Simulation summary

Cs2MgSiSe4 (space group I-42m); derived from G0W0 with the Bethe-Salpeter equation (from r²SCAN); calculated distance of the optical gap E_opt from 4.4 eV: 0.31 eV